Computed values

ZnAuCu2 in P4/nmm, No. 129 by DFT-r2SCAN => volume 13 Å³/atom
TmCu4Au in F-43m by DFT-r2SCAN => volume 14 Å³/atom
MgPH2Br in P222_1, No. 17 by DFT-r2SCAN => volume 23 Å³/atom
Sn2InCsTe6 in P-31m, No. 162 by r²SCAN+rVV10 => volume 42 Å³/atom
PtNiCr6 in Pm-3, No. 200, spin-restricted by DFT-r2SCAN => volume 12 Å³/atom
TiK2S3 in Cmc2_1, No. 36 by DFT-PBE => volume 27 Å³/atom
PtRhThSi in Cmcm, No. 63 by DFT-r2SCAN => volume 19 Å³/atom
CoVAs in Pnma, No. 62 by DFT (LDA) => volume 12 Å³/atom
MoV2B6 in P6/mmm, No. 191 by DFT-PBE => volume 8 Å³/atom
Ca2OI2 in R-3m, No. 166 by r²SCAN+rVV10 => volume 27 Å³/atom
Y12Ni5Cu2 in Imm2 by DFT-r2SCAN => volume 24 Å³/atom
Mg3CaS4 in Pmn2_1, No. 31 by r²SCANh => volume 24 Å³/atom
MnAl2Cl8 in C2/m by r²SCAN+U => volume 28 Å³/atom
ThNCl in P4/nmm by r²SCAN+rVV10 => volume 19 Å³/atom
Ho5Pd2Bi in I4/mcm by DFT-r2SCAN => volume 26 Å³/atom
Mo3Sb in Pm-3n, No. 223 by DFT-r2SCAN => volume 16 Å³/atom